Calculated properties

* α-quartz SiO2(0001) with 9.7 geminal silanols per nm², band of the O-H stretch of hydrogen-bonded OH bonded to Si (the higher in wavenumber of 2 such; 7 modes per cell), 1.4 nm² cell: r2SCAN+rVV10 average length of the stretching bonds 0.975 Å, Cartesian interatomic force constant along the bond 44.0 eV/Å², hydrogen-bonded H···O separation 2.03 Å
* H2S-covered zinc-blende ZnS(110) (one molecule per topmost Zn, degree of dissociation into SH and H equal to 1/3), band of the S-H stretch of SH2 bonded to Zn (mixed with the S-H stretch of SH bonded to Zn; the highest in wavenumber of 6 such; one mode per cell), 1.2 nm² supercell: r2SCAN+rVV10 average length of the stretching bonds 1.346 Å, Cartesian interatomic force constant along the bond 24.6 eV/Å², relative contribution of the named vibration to the band 73 %
* hydroxylated α-Al2O3(0001), with 5.1 terminal OH and 5.1 bridging OH per nm², band of the O-H stretch of OH bonded to Al (7 modes per cell), 1.4 nm² cell: rev-vdW-DF2 average length of the stretching bonds 0.967 Å
* otherwise pristine 2×1-reconstructed silicon (001) surface, band of the Ge-H stretch of GeH bonded to Ge and two Si (2 modes per cell) at the reacting site before the step H* + H* → H2(g) (at the two atoms of one dimer (Ge-H and Ge-H)), 2.4 nm² supercell: rev-vdW-DF2 average length of the stretching bonds 1.553 Å
* β-Si3N4(0001) with 6.0 NH2/nm² and 6.0 NH/nm², band of the Si-N stretch of NH2 bonded to Si (mixed with the motion of the slab's own bonds; 2 modes per cell) at the reacting site before the step N-H* + SiMe2(NMe2)2 → N-SiMe(NMe2)2* + CH4, 1.5 nm² supercell: r2SCAN+rVV10 average length of the stretching bonds 1.728 Å, Cartesian interatomic force constant along the bond 20.2 eV/Å², relative contribution of the named vibration to the band 69 %
* hydroxylated m-HfO2(-111) (2.3 terminal OH and 2.3 μ-OH per nm²), band of the symmetric C-O stretch of O bonded to C and Hf (mixed with the C-C stretch of C bonded to C and two O; skeletal bend at C bonded to C and two O; one mode per cell) at the reacting site after the step OH* + CF3COOH → O2CCF3* + H2O, 1.3 nm² supercell: DFT (PBEsol) (remark: the product may have lower forms) average length of the stretching bonds 1.264 Å
* AlN(10-10) passivated with one NH2 group on every outermost Al and one H atom on every outermost N, band of the Al-N stretch of NH bonded to Al and Hf (mixed with the motion of the slab's own bonds; one mode per cell) at the reacting site after the step N-H* + Hf(NMe2)4 → N-Hf(NMe2)3* + HNMe2, 0.9 nm² supercell: r2SCAN+rVV10 (remark: the product may have lower forms) average length of the stretching bonds 1.812 Å
* Si0.5Ge0.5(100)-(2×1), with one H on each dimer atom, band of the Ge-H stretch of GeH bonded to two Ge and Si (one mode per cell) at the reacting site before the step Si-H* + Hf(NMe2)4 → Si-Hf(NMe2)3* + HNMe2, 1.2 nm² cell: r2SCAN+rVV10 (remark: one random arrangement of the alloy) average length of the stretching bonds 1.541 Å, Cartesian interatomic force constant along the bond 15.0 eV/Å²
* Ge(001)-(2×1):H surface, band of the antisymmetric Ge-H stretch of GeH2 bonded to two Ge (2 modes per cell) at the reacting site before the step H* + H* → H2(g) (with both atoms from the first of two neighbouring top atoms that aren't dimerised (GeH-H and GeH-H); each site atom also has an outer H), 2.6 nm² supercell: rev-vdW-DF2 average length of the stretching bonds 1.549 Å